Calculated properties

- ordered Ge0.5Si0.5O2 (space group Cmmm, No. 65), neutral germanium-on-silicon antisite (Ge_Si), relative to the pure elements, supercell of 48 atoms: PET-OMat-S (machine-learned potential) E_form 3.0 eV
- TiRuIr2O8 (space group Pmmm, No. 47), neutral ruthenium-on-iridium antisite (Ru_Ir) (site 2 of 2), relative to the pure elements, supercell of 24 atoms: PBE E_form -0.7 eV
- ordered Ge0.0625Si0.9375 (space group Cm, No. 8), neutral vacancy on the silicon sublattice (V_Si) (site 8 of 15), Si-rich limit, 48-atom supercell: PBEsol E_form 2.7 eV
- Sr5Al9 (space group R-3m, No. 166), neutral vacancy on the aluminum sublattice (V_Al) (3-fold site), Sr-rich limit, 28-atom supercell: MACE-MPA-0 (machine-learned potential) E_form 0.7 eV
- In3Ga2AlAs6 (space group P3m1), neutral In vacancy (site 3 of 3), 36-atom cell, from the pure elements: PBE (remark: doubtful: it includes the strain energy of another functional's geometry) E_form 2.1 eV
- double perovskite strontium aluminum tantalate, neutral strontium-on-aluminum antisite (Sr_Al), relative to the pure elements, supercell of 40 atoms: PBEsol E_form 7.5 eV
- NaInO2 (sodium indate) (space group R-3m, No. 166), neutral copper at an interstitial site (Cu_i), relative to the pure elements, supercell of 28 atoms: LDA (remark: doubtful: it includes the strain energy of another functional's geometry) E_form 3.5 eV
- α-trisilicon tetranitride, neutral vacancy on the nitrogen sublattice (V_N) (site 4 of 4), Si-rich limit, 28-atom supercell: MACE-MPA-0 (machine-learned potential) E_form 2.6 eV
- SnGe3Si2N8 (space group Pm, No. 6), neutral vacancy on the nitrogen sublattice (V_N) (site 4 of 8), relative to the pure elements, supercell of 28 atoms: vdW-DF2 (remark: doubtful: it includes the strain energy of another functional's geometry) E_form 3.2 eV
- ZrTi2N3 (space group P-3m1, No. 164), neutral boron at an interstitial site (B_i), relative to the pure elements, supercell of 24 atoms: rSCAN (remark: doubtful: it includes the strain energy of another functional's geometry) E_form 5.2 eV
- Mg2GeSiO6 (space group R3, No. 146), neutral germanium-on-magnesium antisite (Ge_Mg) (site 1 of 2), relative to the pure elements, supercell of 40 atoms: PBE E_form 5.3 eV
- BaAu2 (space group P6/mmm), neutral Ba vacancy, 36-atom cell, Ba-rich: LDA (remark: doubtful: it includes the strain energy of another functional's geometry) E_form 5.0 eV
- CsKAg4Cl4IBr (space group Pm), neutral Li interstitial, 24-atom cell, from the pure elements: PBE+D3 (remark: doubtful: it includes the strain energy of another functional's geometry) E_form -1.3 eV
- hcp elemental magnesium, neutral magnesium vacancy (V_Mg), relative to the pure elements, supercell of 36 atoms: PET-OMat-S (machine-learned potential) E_form 0.8 eV [lab value: Mg (P63/mmc): vacancy formation energy 0.8 eV (single crystal)]
- CdCl2 (cadmium dichloride) (space group R-3m, No. 166), neutral chlorine interstitial (Cl_i), Cd-rich limit, 48-atom supercell: r2SCAN+D3(BJ)-ATM (remark: doubtful: it includes the strain energy of another functional's geometry) E_form 3.8 eV
- 1T-titanium disulphide, neutral vacancy on the titanium sublattice (V_Ti), 27-atom supercell at +3% equibiaxial strain parallel to (0001), S-rich growth conditions: MACE-MPA-0 (machine-learned potential) (remark: doubtful: it includes the strain energy of another functional's geometry) E_form 2.7 eV
- SnSi5 (space group I-4m2, No. 119), neutral silicon-on-tin antisite (Si_Sn), Si-rich limit, 30-atom supercell: RPBE (remark: doubtful: it includes the strain energy of another functional's geometry) E_form -0.1 eV
- WCoSi4 (space group P4/mmm, No. 123), neutral tungsten interstitial (W_i), relative to the pure elements, supercell of 24 atoms: MACE-MPA-0 (machine-learned potential) E_form 0.9 eV
- zeta′-Au5Sn, neutral vacancy on the gold sublattice (V_Au) (next to 10 Au and 2 Sn), Sn-rich limit, 24-atom supercell: PET-OMat-S (machine-learned potential) E_form 0.2 eV
- Ca3SnSe4 (space group Pmmm, No. 47), neutral calcium-on-tin antisite (Ca_Sn), relative to the pure elements, supercell of 32 atoms: SevenNet-0+D3(BJ) (machine-learned potential) E_form -3.4 eV
- B6P5N (space group Cm), neutral B vacancy (site 2 of 4), 36-atom cell, from the pure elements: LDA (remark: doubtful: it includes the strain energy of another functional's geometry) E_form 3.2 eV
- Fe3CoB4 (space group Amm2), neutral Fe vacancy (site 1 of 2), 24-atom cell, from the pure elements: PBEsol E_form 1.9 eV
- Cs2AgYF6 (space group Fm-3m, No. 225), neutral vacancy on the yttrium sublattice (V_Y), relative to the pure elements, supercell of 40 atoms: LDA E_form 11.9 eV
- Cu2TlTe2 (space group I4/mmm, No. 139), neutral thallium-on-tellurium antisite (Tl_Te), relative to the pure elements, supercell of 25 atoms: BLYP (remark: doubtful: it includes the strain energy of another functional's geometry) E_form 0.7 eV